| Crystal | Space group | Theory | Remark | Total magnetic moment per atom [Bohr magnetons per atom] |
|---|---|---|---|---|
| Bi₂Ra₂O₇ | Imma | r2SCAN+rVV10 | - | 0.0 |
| GdLa₂₃O₃₂Cl₈ | P4mm | r2SCAN meta-GGA | the magnetic order is undecided | 0.1 |